Computed values

According to ωB97M(2) with measured sublimation enthalpies, the net reaction W(C6H6)2(gas) + 12 HCOOH(gas) → W(solid) + 24 CO(gas) + 18 H2(gas) (remark: the same calculation in ωB97M-V missed its lab check) has a reaction enthalpy at 298 K of 16.49 eV.

At the ωB97M(2) with measured sublimation enthalpies level, the reaction Co(iPr-amd)2(g) + Si2H6(g) → Co(s) + 2 SiH3N(C(CH3)(NCH(CH3)2))(CH(CH3)2)(g) (iPr-amd: N,N'-diisopropylacetamidinate) (remark: the same calculation in ωB97M-V missed its lab check) shows a reaction enthalpy at 298 K of -1.74 eV.

According to ωB97M-V with measured sublimation enthalpies, the reaction Ni(CH2CHCH2)2(g) → Ni(s) + 2 C2H2(g) + 2 CH3(g) (remark: this method missed its lab check) has a reaction enthalpy at 298 K of 5.30 eV.

According to ωB97M-V with measured sublimation enthalpies and rev-vdW-DF2's formation energy of the solid, the reaction Cu(hfac)2(g) + 7/3 Al(CH3)3(g) → CuAl2(s) + 1/3 Al(hfac)(CH3)2(g) + CF2CCHCCF(g) + 19/3 CH3F(g) + 10/3 CO(g) + 2/3 HF(g) (hfac: hexafluoroacetylacetonate) (remark: this method missed its lab check) has a reaction enthalpy at 298 K of 5.99 eV.